{"compound": "hydrogenated amorphous silicon, with 10% H (modelled as H12Si108)", "system": "reaction Si-H + NH3 → Si-NH2 + H2 of one molecule with one Si-H bond, at one 1.51 Å bond picked for a low product, with the attacked Si bonded to 1 H and 3 Si, and the leaving H to 1 Si", "method": "PBE0-D3(BJ) on r2SCAN+rVV10 geometries", "remark": "barely checked against measurements; a learned potential made the glass; probably about 0.2 eV too low, to judge by coupled cluster on molecules; the highest of 2 saddles", "activation barrier (from the molecule's lowest state beside the bond) [eV]": 0.86}
{"compound": "otherwise clean Ge(001)-2×1", "system": "reaction PH* → P* + H* (decomposition of an adsorbed fragment; the group's H moves to a surface Ge atom that is bonded to its site) bridging neighbouring atoms of two dimers in one row (Ge and Ge), 2.56 nm² cell", "method": "r2SCAN+rVV10", "remark": "this method missed its lab check on barriers; other bonds change too; the forward barrier counts from a state in which a bond has already changed; the surface rearranged as it relaxed", "activation barrier (from the start of the path) [eV]": 1.33, "reverse barrier [eV]": 0.70}
{"compound": "amorphous SiO2 surface with an OH density of 4.1 nm⁻²", "system": "reaction O-H* + O-TiBr3* → (O)2TiBr2* + HBr (later ligand exchange; following O-H* + TiBr4 → O-TiBr3* + HBr; the grafted Ti is bonded to one O and one OH of the surface), 1.45 nm² cell", "method": "RPBE//r2SCAN+rVV10", "remark": "r2SCAN+rVV10 missed its lab check on barriers; one patch of a glass that a learned potential made", "activation barrier [eV]": 0.50, "reverse barrier (from the adsorbed products) [eV]": 0.51}
{"compound": "GaAs(100)-(2×2) terminated by As dimers each carrying one H", "system": "etch step *Ga + *AsH + HF(g) + H2O(g) → *Ga-F + *AsH-H + H2O(g) (HF splitting its H-F bond over Ga and AsH, with H2O as the proton's relay), 1.28 nm² cell", "method": "r2SCAN+rVV10", "remark": "not checked against measurements", "activation barrier (from the adsorbed state) [eV]": 0.99, "transition-state energy (relative to the separated reactants) [eV]": 0.04, "reverse barrier (from the adsorbed products) [eV]": 0.49}
{"compound": "amorphous Si2N2O with 1.7 NH2, 3.4 OH and 3.4 NH per nm²", "system": "etch step (*N)(*O)2Si(NH2) + HF(g) + H2O(g) → (*O)2SiF(NH2) + *NH + H2O(g) (HF breaking the Si-N back bond, with H2O as the proton's relay), at the Si that starts bonded to O at 1.63, O at 1.64, N at 1.71 and N at 1.72 Å, whose 1.72 Å bond breaks, 1.18 nm² cell", "method": "HSE06-D3(BJ)//r2SCAN+rVV10", "remark": "r2SCAN+rVV10 missed its lab check on barriers; a higher saddle may lie on the way; its edge-sharing tetrahedra may be unusually reactive; one patch of a glass that a learned potential made; one site of one small amorphous model; the surface is metastable, as it has a lower form", "activation barrier (from the adsorbed state) [eV]": 1.42, "transition-state energy (relative to the separated reactants) [eV]": -0.16, "reverse barrier (from an intermediate) [eV]": 1.03}
{"compound": "GaN(0001) with co-adsorbed H on surrounding sites", "system": "reaction NH3(g) + CH3* → NH2* + CH4(g) (exchange with a surface group; the molecule's H atom bonds to the surface group's C atom, and the rest of the molecule stays on the surface) at a surface Al atom next to Ga, H on three top atoms in four, a neighbouring Ga bears H, 1.05 nm² cell", "method": "ωB97M-V//r2SCAN+rVV10", "remark": "not checked against measurements", "activation barrier (from the adsorbed state) [eV]": 1.39, "transition-state energy (relative to the separated reactants) [eV]": -0.62, "reverse barrier (from the adsorbed products) [eV]": 0.80}
{"compound": "amorphous SiO_x network with stoichiometry x = 1.5 (represented by Si44O66)", "system": "reaction Si-O + NH3 → Si-NH2 + H-O of one molecule with one Si-O bond, mean over 3 typical bonds", "method": "PBE0-D3(BJ) on r2SCAN+rVV10 geometries", "remark": "barely checked against measurements; the glass is a bond-switching model; probably about 0.2 eV too low, to judge by coupled cluster on molecules; at some sites it includes the molecule's move from another atom, where it may react more easily", "activation barrier (from the molecule's lowest state beside the bond) [eV]": 2.35}
{"compound": "α-AlF3(01-12) (CN = 5 site)", "system": "ligand transfer F* + NbCl5 → Cl* + NbFCl4, which hands Cl to a top Al atom (originally bonded to 5 F), 1.92 nm² cell", "method": "RPBE//r2SCAN+rVV10", "remark": "r2SCAN+rVV10 missed its lab check on barriers; no saddle was found; the ligand ends on another atom", "activation barrier (from the adsorbed state) [eV]": 0.39}